Calculated properties

We ran GGA-PBEsol on Pd2Au intermetallic (Immm, #71) and found that its cell volume per atom is 15.3 Å^3/atom. When La3N2S (P-3m1) is calculated with r2SCAN+rVV10+SOC, the mean density of states in a window of roughly ±0.2 eV centred on EF is 0.238 states/eV per atom. When Al2NP (P3m1, #156) is calculated with PET-OMat-S (machine-learned potential) (remark: without LO-TO splitting), the top zone-centre optical mode is 629 cm^-1. When PtCu2In intermetallic (I-4m2, #119) is calculated with r²SCAN, the mean density of states in a window of roughly ±0.2 eV centred on EF is 0.316 states/eV per atom, the ⟨vF⟩ is 8.954 10⁵ m/s, the orientationally averaged unscreened plasma frequency is 7.046 eV, the basal-plane Drude plasma energy ħω_p is 6.319 eV, the free-carrier plasma energy in the c direction is 8.312 eV and the ρ × λ (directional average) is 9.745 10⁻¹⁶ Ω m².